Calculated properties

crystal  symmetry  theory  result
Rb₂CaPbO₄  P2/m, #10  r2SCAN meta-GGA  density 5.939 g/cm³; mean distance to the nearest neighbour 2.396 Å; lattice constant a 5.974 Å; lattice constant b 3.494 Å; lattice constant c 6.759 Å; β of the conventional cell 107.1 °
PtGeSi  F-43m, #216  r2SCAN meta-GGA  density 9.700 g/cm³; mean distance to the nearest neighbour 2.543 Å; lattice constant a 5.873 Å; mean distance from the Ge site to its 4 nearest neighbours 2.543 Å